Computed values

We ran DFT-HSE06 on V_Sc[0] in Y4Sc2O9 in C2/m (30-atom cell) and found that its mean outward NN displacement Δr around the defect is -0.249 Å and its maximum change in position of a host atom is 0.876 Å.